DFT results

According to DFT (PBE), In2PAs (space group P3m1) has a calculated energy band gap of 0.21 eV.
According to DFT-LDA, lead zirconium tin oxide (Pb₂ZrSnO₆) (space group R3m, no. 160) (+1.6% biaxial strain in (0001), no Poisson relaxation) has a calculated energy band gap of 2.94 eV.